Simulation summary

WC gives FeNaO2 [R-3m] (ferromagnetic (10-11) planes stacked antiferromagnetically) a net moment of 0.00 μB/atom.
PBEsol gives ordered Ga0.5Al0.5As [Cm] (+1.6% uniaxial strain parallel to [100]) a calculated smallest direct gap of 0.982 eV.
PBEsol gives Pd4InAu3 [P-3m1] a density of 12.47 g/cm³, a mean distance to the nearest neighbour of 2.663 Å, a lattice constant a of 3.969 Å, a lattice constant c of 22.09 Å and a mean distance from the Pd site to its first shell of neighbours of 2.767 Å.
r2SCAN predicts that ReMoS3Se [P3m1] (-3% biaxial strain parallel to (0001)) has a density of states within about 0.2 eV of the Fermi level of 0.252 states/eV per atom.
PBEsol predicts that ordered In0.5Al0.5P [P3m1] has a volume of 22.8 Å³/atom.
PBEsol predicts that Mg2HfZrO6 [P4/mmm] has an energy of formation of -2.63 eV/atom.
HSE06@PBE predicts that HfSiO4 [I-4m2] (-1.5% biaxial strain in the (001) plane) has a calculated smallest direct gap of 5.766 eV.
PET-MAD-S 1.6 (machine-learned potential) predicts that KSc2AgSe4 [P2/m] has a lowest optical phonon at the zone centre (negative if imaginary) of -30.92 cm⁻¹.
PBEsol gives ZnBaSeTe [R3m] an energy of formation of -0.93 eV/atom.
PBE+D3(BJ) gives Al2Tl2SSe3 [P3m1] (-0.8% uniaxial strain parallel to [1-100]) a lattice constant a of 3.847 Å, a lattice constant c of 16.18 Å, a density of 5.829 g/cm³, a mean distance to the nearest neighbour of 2.550 Å, a shortest distance from Al to its first shell of neighbours of 2.469 Å and a longest distance from Al to its first shell of neighbours of 2.642 Å.
PBE predicts that Ni2Lu5Sb [I4/mcm] has an energy of formation of -0.56 eV/atom.
r2SCAN predicts that Zn17Th2 [R-3m] (remark: doubtful: it includes the strain energy of another functional's geometry) has an energy of formation of -0.25 eV/atom.